Calculated properties

Crystal, Symmetry, Case, Functional, Remark, Result
zinc-blende Si0.5Ge0.5, -, "germanium–silicon divacancy (VGe–VSi), an ordered alloy, charge -1, spin 1/2, about C1 symmetry, nucleus: Ge with 4 Si at 2.41 to 2.60 Å, 5.32 Å from the atom with the most spin", DD-PBE0 on HSE06 geometries, "the ground state is unsure; sensitive to the k-mesh; rough, as it's sensitive to the k-mesh; the isotropic part lacks core polarization", isotropic ⁷³Ge hyperfine constant -17.0 MHz; anisotropic ⁷³Ge hyperfine coupling constant b (A∥ = a + 2b) -1.47 MHz
an adatom of P on free-standing monolayer 2H-WS2, -, -, rev-vdW-DF2, -, most stable charge state for EF at midgap 0.00 e
pair of neutral Br and Te atoms in vacuum, -, "lowest electronic state found, relative to the separated-atom limit", scalar-relativistic ωB97M-V, not checked against measurements, pair potential V(r) at r = 2.2 Å -1.685 eV; pair potential V(r) at r = 2.4 Å -2.329 eV
gaseous WCp2H2, -, name: bis(cyclopentadienyl)dihydridotungsten, ωB97M-V//ωB97X-D3(BJ), not checked against measurements; the ion is at best metastable, adiabatic EA -0.77 eV; first VDE of the corresponding monoanion 0.71 eV
PBr⁻ + F dissociation channel of electron attachment to an isolated PFBr molecule, -, -, r²SCAN-D4//ωB97X-D3(BJ), not checked against measurements, thermochemical threshold Eth(0 K) 3.61 eV
Al5Mo, R-3c, "Mo on Al's site, site of multiplicity 18 and symmetry .2", r²SCAN + dilute-defect thermodynamics with r²SCAN vibrations, not checked against measurements, log₁₀ of the thermal-equilibrium defect concentration per lattice site at 400 °C at exact stoichiometry -16.5; log10 of the equilibrium defect concentration per lattice site at 400 °C with 0.2 at.% excess Al -21.1; log10 of the equilibrium defect concentration per lattice site at 400 °C with 0.2 at.% excess Mo -3.1
the gas-phase dissociation MoCp(OH)2⁺ → Mo(OH)2⁺ + Cp, -, -, ωB97M-V//ωB97X-D3(BJ), not checked against measurements; a ground state's spin is unsure, E_diss at 0 K 4.43 eV
(101) surface of α-cristobalite SiO2 with a single-silanol density of 4.9 nm⁻², -, "etch step (*O)3Si(OCH3) + HF(g) + H2O(g) → (*O)2SiF(OCH3) + *OH + H2O(g) (HF breaking the Si-O back bond, with H2O as the proton's relay), 1.63 nm² supercell", HSE06-D3(BJ)//r²SCAN+rVV10 with a ωB97M-V cluster correction, not checked against measurements; the product is barely a minimum, reaction energy from separated reactants to adsorbed products -0.17 eV
Si–N bond scission by N(CH3)4⁺/OH⁻ in water for the Si(NH2)3-N(SiH3)2 cluster model of silicon nitride, -, "3 additional explicit water molecules, 1 M preassociated etchant, associative pathway", ωB97M-V/C-PCM//B3LYP-D4, this method missed its lab check; the change with temperature is unreliable; ωB97M-V's Si-N barriers are far below those from measured etch rates, log10(k_Eyring/s⁻¹) per bond at 80 °C with 1 mol/L pre-associated etchant 2.8
amorphous indium gallium oxide with an atomic In:Ga ratio of 2:1, -, "O atom (bonded to 2 In and 1 Ga; 3.47 Å from the defect) at an O vacancy (charge 0; the missing O was bonded to 2 In and 1 Ga; nearest metals In at 1.5 Å, In at 1.8 Å, Ga at 1.9 Å, Ga at 3.5 Å and In at 3.6 Å)", DFT-r2SCAN, such values missed their lab check; a learned potential made the glass, oxygen-17 quadrupolar coupling C_Q 5.77 MHz; EFG tensor asymmetry 0.27
W(CO)6 on am-InGaZnO4 with a surface OH concentration of 6.9×10¹⁴ cm⁻², -, "non-dissociative adsorption, θ = 0.86 nm⁻²", r²SCAN+rVV10, "one small patch, and a learned potential made the glass; the surface is metastable, as it has a lower form", net charge of the adsorbed species by Bader partitioning -0.03 e; adsorbate-induced shift of the vacuum level 0.19 eV
antipolar orthorhombic (Pbca) Hf0.5Zr0.5O2 with Sn on 12.5% of the cation sites, -, "stress-free, one quasi-random Hf14Zr14Sn4O64 cell", r²SCAN+rVV10, -, average Bader charge of Sn 2.60 e; average Bader charge of Hf 2.73 e; average Bader charge of Zr 2.69 e; average Bader charge of O -1.35 e
Ir, -, Cu at a substitutional site (CuIr), DFT-r2SCAN, the same calculation in PBEsol missed its lab check, defect relaxation volume -1.9 Å3; slope of the defect formation energy versus biaxial strain in the (111) plane (tensile positive) 66 meV/%; strain derivative of the defect formation energy under uniaxial tension along [100] 19 meV/%
GaAs, F-43m, "ordered alloy with Zn on 1 of 8 Ga sites, neutral Ga7ZnAs8 cell of symmetry F-43m, in shear on (111) along [11-2], other stresses relaxed", DFT-PBEsol, not checked against measurements; earlier instabilities weren't tested, ideal shear strength τ_max (first peak of true stress vs. strain) 4.93 GPa; γ_eng at τ_peak 31.5 %; ideal shear strength change (τ_alloy − τ_host)/τ_host -2.2 %
Si, -, "In at a substitutional site (InSi), minimum-energy configuration at every charge state", DFT-r2SCAN, -, "algebraically smallest eigenvalue of Pij, the elastic dipole tensor, in the 0 charge state (positive if the crystal expands) 2.1 eV; middle principal value of the elastic dipole tensor Pij at q = 0 (positive = expands the crystal) 9.6 eV; P1 in the 0 charge state (elastic dipole principal values ordered P1 ≥ P2 ≥ P3, positive for dilatation of the crystal) 9.6 eV"
gas-phase reaction Si(nBu)F3 → SiHF3 + C4H8, -, C4H8: 1-butene, CCSD(T)//PBE0-D3(BJ), not checked against measurements, "heat of reaction at 298 K (ΔH, negative if exothermic) 129.8 kJ mol⁻¹"
rutile TiO2 with 1 Si for Ti in 8 formula units, -, "(101) film clamped to the lattice of RuO2, space group P-1", r²SCAN+rVV10, not checked against measurements, mean distance between titanium and its coordinating neighbours 1.944 Å; shortest Ti bond length 1.876 Å; effective CN of Ti atoms 5.8; maximum Ti displacement from the ideal position 0.15 Å; mean distance between silicon and its coordinating neighbours 1.806 Å; shortest Si bond length 1.781 Å
uncovered (0001) face of ruthenium, -, "band of the in-plane vibration of H bonded to three Ru (the higher in wavenumber of 2 such; one mode per cell) at the reacting site after the step aniline → NHPh* + H* (aniline dissociates at a bond to H), 1.0 nm² supercell", rev-vdW-DF2, such values missed their lab check in r2SCAN+rVV10; the product may have lower forms, harmonic frequency 786 cm^-1
wurtzite AlN with hafnium substituted on 18.8% of cation sites and a compensating cation-vacancy concentration of 6.25% of cation sites, -, "fully relaxed Al36Hf9N48 supercell, one special quasi-random structure", DFT (LDA), -, "static dielectric constant in the c-plane, strain-clamped 9.37; static relative permittivity εr along c at constant strain 16.20"
Al2O3 glass, -, "reaction Al-O + H2 → Al-H + H-O of one molecule with one Al-O bond, for cleavage of one 1.72 Å bond selected for a low transition-state energy, where the attacked Al has 4 O neighbors and the departing O has 3 Al neighbors, with angles of 127° and 148° to the bond at that O", PBE0-D3(BJ) on r²SCAN+rVV10 geometries, a learned potential made the glass; the attacked bond doesn't fully break; a higher saddle may lie on the way, calculated zone-centre energy gap of the cell at the reaction's saddle point 5.74 eV
N(CH3)3 transfer from adsorbed AlH2(N(CH3)3) to the Co(0001) surface (leaving adsorbed AlH2), -, -, r²SCAN+rVV10//rev-vdW-DF2, "the same calculation in rev-vdW-DF2 missed its lab check; only an estimate, as no saddle converged; a reactant or product has no intact minimum; further bonds break past the saddle", activation energy (Ea) relative to the adsorbed reactant state 1.44 eV
tetragonal (P42/nmc) HfO2 with Mg on 3.12% of the cation sites and compensating vacancies on 1.56% of the O sites, -, "clamped to the polar phase's (001) plane at -2% biaxial strain, in its own lowest orientation, one quasi-random Hf31MgO63 cell", HSE06 on r²SCAN+rVV10 geometries, not checked against measurements, "HOMO offset relative to the polar Pca2_1 film, with levels aligned at the anions -0.10 eV; CBO with respect to the polar Pca21 film, aligned at the anions 0.50 eV"
gaseous SeCl, -, name: selenium monochloride, ωB97X-D3(BJ), -, zero-point energy 0.029 eV; harmonic vibrational frequency 467 cm^-1
OH⁻-mediated Sn–O bond scission in the SnO2 model cluster Sn(OH)3-OSn(OH)3 in water, -, "extra explicit H2O: 6, etchant: 1 mol/L, reaction type: hydrolysis", ωB97M-V/C-PCM//B3LYP-D4, "this method missed its lab check; rough, as its top isn't a saddle; the metal has fewer neighbors than in many solids, so may react far more easily than its film; the metal may hold too few waters; ωB97M-V's barriers on metals are below measured ones; forms with a further bridge, which can be much lower, were left out", "overall free-energy barrier ΔG‡ (25 °C, largest climb from the reactants or any earlier minimum) 41.4 kJ mol⁻¹; log₁₀(k_TST/s⁻¹) per bond (25 °C, [etchant] = 1 M) 5.5"